crystal	space group	case	experiment	theory	result
Ti4Sb7Se17	P3	-	-	r2SCAN+D4	mass density 5.35 g/cm^3; E_hull (compound itself excluded from the hull) 77 meV/atom; total density of states (TDOS) at E_F 0.38 per eV per atom
Sc2Si3	Cmcm	-	-	DFT (r2SCAN)	mass density 3.34 g/cm^3; E_hull (compound itself excluded from the hull) 105 meV/atom; cohesive energy of the solid 5.00 eV/atom; total density of states (TDOS) at E_F 0.32 per eV per atom
DyRh2Ge2	I4/mmm	-	-	DFT (r2SCAN)	mass density 9.86 g/cm^3; E_hull (compound itself excluded from the hull) -30 meV/atom; total density of states (TDOS) at E_F 0.48 per eV per atom
CaPt8Zn23	P4/mmm	-	-	DFT-PBEsol	mass density 11.42 g/cm^3; E_hull (compound itself excluded from the hull) 33 meV/atom; total density of states (TDOS) at E_F 0.24 per eV per atom
CsSc2PaS4	P-6m2	-	-	DFT (r2SCAN)	mass density 5.35 g/cm^3; cohesive energy of the solid 5.28 eV/atom; total density of states (TDOS) at E_F 0.493 per eV per atom
LiY7Ni7TiF40	P1	-	-	r2SCAN+U	mass density 3.85 g/cm^3; E_hull (compound itself excluded from the hull) 109 meV/atom
OsTeS	P213	-	-	DFT (r2SCAN)	mass density 10.47 g/cm^3; E_hull (compound itself excluded from the hull) 89 meV/atom; cohesive energy of the solid 4.65 eV/atom
Mg2RhCuSb2	I-42d	-	-	r2SCAN+rVV10	mass density 6.48 g/cm^3; E_hull (compound itself excluded from the hull) 6 meV/atom; cohesive energy of the solid 3.64 eV/atom; total density of states (TDOS) at E_F 0.39 per eV per atom
Cs3Lu2Cl9	R-3c	-	-	DFT (r2SCAN)	mass density 3.96 g/cm^3; E_hull (compound itself excluded from the hull) -12 meV/atom; cohesive energy of the solid 4.13 eV/atom
ScAl	I-4	-	-	DFT (r2SCAN)	mass density 3.10 g/cm^3; E_hull (compound itself excluded from the hull) 44 meV/atom; cohesive energy of the solid 4.24 eV/atom; total density of states (TDOS) at E_F 0.54 per eV per atom
NiRu2Al3	Pmma	-	-	DFT (r2SCAN)	mass density 7.39 g/cm^3; E_hull (compound itself excluded from the hull) 12 meV/atom; cohesive energy of the solid 5.44 eV/atom; total density of states (TDOS) at E_F 0.26 per eV per atom
Ta6PdTe	Cmcm	-	-	DFT (r2SCAN)	mass density 14.11 g/cm^3; E_hull (compound itself excluded from the hull) 70 meV/atom; cohesive energy of the solid 6.90 eV/atom; total density of states (TDOS) at E_F 0.70 per eV per atom
La7Pt20B8	I4/mmm	-	-	DFT (r2SCAN)	mass density 14.09 g/cm^3; E_hull (compound itself excluded from the hull) 52 meV/atom; cohesive energy of the solid 6.36 eV/atom; total density of states (TDOS) at E_F 0.30 per eV per atom
cubic perovskite CsCaF3	Pm-3m	-	-	DFT (r2SCAN)	mass density 4.15 g/cm^3; E_hull (compound itself excluded from the hull) -11 meV/atom; cohesive energy of the solid 4.82 eV/atom
Rb2CuAs	Cmcm	-	-	DFT (r2SCAN)	mass density 4.13 g/cm^3; E_hull (compound itself excluded from the hull) -25 meV/atom; cohesive energy of the solid 2.48 eV/atom
dicesium oxide	I4/m	-	Cs2O (R-3m): density 4.65 g/cm³, cohesive energy 723 kJ/mol, or 2.5 eV per atom (atomization energy of the solid, per formula unit)	r2SCAN+rVV10	mass density 4.17 g/cm^3; E_hull (compound itself excluded from the hull) 64 meV/atom; cohesive energy of the solid 2.60 eV/atom
YTi2O4	Cmcm	-	-	DFT (r2SCAN)	mass density 5.36 g/cm^3; E_hull (compound itself excluded from the hull) 123 meV/atom; cohesive energy of the solid 6.77 eV/atom
Ba2AgNb3O10	I-4m2	-	-	DFT (r2SCAN)	mass density 5.70 g/cm^3; E_hull (compound itself excluded from the hull) 50 meV/atom; cohesive energy of the solid 6.23 eV/atom
LiLaAg15Ga8Al7Se32	P1	-	-	HSEsol	mass density 5.40 g/cm^3; E_hull (compound itself excluded from the hull) 31 meV/atom
ScGeSe3	P-31m	-	-	r2SCAN+rVV10	mass density 4.71 g/cm^3; cohesive energy of the solid 4.39 eV/atom
Li2MgAl20	I4mm	-	-	DFT (r2SCAN)	mass density 2.56 g/cm^3; E_hull (compound itself excluded from the hull) 19 meV/atom; cohesive energy of the solid 3.35 eV/atom; total density of states (TDOS) at E_F 0.33 per eV per atom
AlSi4C4N	Cmc21	-	-	DFT (r2SCAN)	mass density 3.23 g/cm^3; E_hull (compound itself excluded from the hull) 27 meV/atom; cohesive energy of the solid 6.29 eV/atom
PbMg3O2(BO3)2	P21/c	without spin polarization	-	r2SCAN+rVV10	mass density 4.96 g/cm^3; cohesive energy of the solid 5.63 eV/atom
PbScO2	R-3m	-	-	DFT (r2SCAN)	mass density 7.51 g/cm^3; E_hull (compound itself excluded from the hull) 107 meV/atom; cohesive energy of the solid 5.75 eV/atom; total density of states (TDOS) at E_F 0.09 per eV per atom
KYZrO4	P-421m	-	-	DFT-PBEsol	mass density 4.49 g/cm^3; E_hull (compound itself excluded from the hull) 20 meV/atom
Zr3Ni2Zn	P4/mmm	-	-	DFT (r2SCAN)	mass density 7.43 g/cm^3; cohesive energy of the solid 4.94 eV/atom; total density of states (TDOS) at E_F 0.858 per eV per atom
K2Cr3S6	C2/m	-	-	DFT (r2SCAN)	mass density 2.99 g/cm^3; E_hull (compound itself excluded from the hull) 18 meV/atom; cohesive energy of the solid 3.88 eV/atom; total density of states (TDOS) at E_F 0.43 per eV per atom
Pd2ZnAl	I4/mmm	-	-	DFT (r2SCAN)	mass density 9.01 g/cm^3; E_hull (compound itself excluded from the hull) 16 meV/atom; cohesive energy of the solid 4.06 eV/atom; total density of states (TDOS) at E_F 0.35 per eV per atom
half-Heusler LiMgSb	-	-	-	r2SCAN+rVV10	mass density 3.52 g/cm^3; E_hull (compound itself excluded from the hull) -87 meV/atom; cohesive energy of the solid 2.76 eV/atom
zirconium pyroarsenate	P21	-	-	DFT (r2SCAN)	mass density 4.08 g/cm^3; E_hull (compound itself excluded from the hull) 12 meV/atom; cohesive energy of the solid 5.13 eV/atom
BaSiBO4F	Cc	-	-	DFT (r2SCAN)	mass density 4.42 g/cm^3; E_hull (compound itself excluded from the hull) 44 meV/atom; cohesive energy of the solid 6.32 eV/atom
Pd2GaSn3	R3m	-	-	DFT (r2SCAN)	mass density 8.31 g/cm^3; E_hull (compound itself excluded from the hull) 31 meV/atom; cohesive energy of the solid 3.83 eV/atom; total density of states (TDOS) at E_F 0.36 per eV per atom